crystal & space group & method & calculated electronic band gap [eV] \\
\hline
KSrSb & P63/mmc & HSE & 1.07 \\